Simulation summary

According to PBE, B4 zinc(II) oxide (remark: doubtful) has a mean electronic relative permittivity of 5.636. When ZnO (P63mc) is measured, the electronic permittivity is 3.75 (wurtzite).